Calculated properties

At the MACE-MPA-0 (machine-learned potential) level, Na$_2$PdNiH$_6$ (#164) shows a volume per atom of 10.7 A^3/atom.

At the HSE level, InSiO3 (P-31m) (-3% uniaxial strain along [1-100], other dimensions held) shows a computed band gap E$_g$ of 3.61 eV.

At the GGA-PBEsol level, Fe6GaGe (P-6m2) (-3% biaxial strain in the (0001) plane, other dimensions held) shows a magnetization M of 1.44 μB/atom.

According to GGA-PBEsol, Ir$_2$InB (#63) (under uniaxial strain of +0.5% in the [010] direction) has a volume per atom of 13.6 A^3/atom.

At the HSE03 level, Pd$_2$Ni (#139) (↑↓↑↓ spin stacking of (001) planes) (remark: doubtful: the run may have ended in a false, metastable or unconverged electronic or spin state) shows an electronic density of states near the Fermi level (within about 0.4 eV) of 0.402 states/eV per atom and a largest local spin magnetic moment μ$_{spin}$ of 1.329 μ_B.

According to r²SCAN+D3(BJ), Bi$_4$S$_3$Te$_3$ (#8) (+3% biaxial strain parallel to (0001)) (remark: doubtful: two programs disagree under rev-vdW-DF2) has a m$_e$* of 0.28 mₑ.

According to PBEsol+SOC, UCo$_2$Ge$_2$ (#139) (remark: doubtful: the cells may be in different spin or electronic states, so their differences needn't come from the stated change) has a magnetization M of 0.00 μB/atom.

According to GGA-PBEsol, Ca3W2N6 (I4/mmm) (-1% biaxial strain in the (001) plane) has a computed band gap E$_g$ of 0.00 eV.

At the revM06 level, chalcopyrite cadmium silicon arsenide (-1.5% biaxial strain parallel to (100)) shows a computed band gap E$_g$ of 2.88 eV. In experiments on unstrained CdSiAs2 (chalcopyrite, I-42d), the band gap is 1.55 eV.

According to HSEsol, sodium lanthanum titanate (#123) has a computed E$_g$ (direct) of 3.572 eV.

According to r²SCAN, L10 NiFe (P4/mmm) (+1.5% uniaxial strain along [110]) has an electronic density of states near the Fermi level (within about 0.2 eV) of 0.609 states/eV per atom, a mean Fermi velocity ⟨v$_F$⟩ of 5.274 10⁵ m/s, a spin polarization ratio near the Fermi energy of -56.01 % and a largest local spin magnetic moment μ$_{spin}$ of 2.955 μ_B. In the lab, unstrained Fe0.5Ni0.5 (alloy, Fm-3m) shows an ordered moment of 2.6 μB (for Fe, neutron diffraction and magnetometry).

According to rev-vdW-DF2, carbon disulfide (#136) (external pressure of 2 GPa) has a volume per atom of 22.1 A^3/atom.

According to AM05, CaSO (#44) has a directional harmonic mean hole mass ⟨1/m$_h$*⟩⁻¹ of 1.205 mₑ.

According to DFT-LDA, NpAu$_2$Sn$_2$ (#139) (remark: not the ground state) has an electronic density of states near the Fermi level (within about 0.2 eV) of 2.507 states/eV per atom, a spin polarization ratio near the Fermi energy of 88.91 % and a largest local spin magnetic moment μ$_{spin}$ of 3.986 μ_B.

According to GGA-PBEsol, MoZrTi$_2$O$_8$ (#89) has a volume per atom of 10.0 A^3/atom.

According to MACE-MPA-0 (machine-learned potential), Ca$_2$Pd$_3$AgIn$_4$ (#115) has a B$_0$ of 55 GPa.